Within PBEsol, monoclinic C2Nb3Zr (Cm, monoclinic) is found to have a mean Zr-site bond distance (CN = 3) of 2.276 angstrom.
wurtzite GaSb (P6_3mc, hexagonal) (biaxial ε∥ = +0.5%, (0001) plane) was studied in r2SCAN, where its volume equals 29 A^3/atom.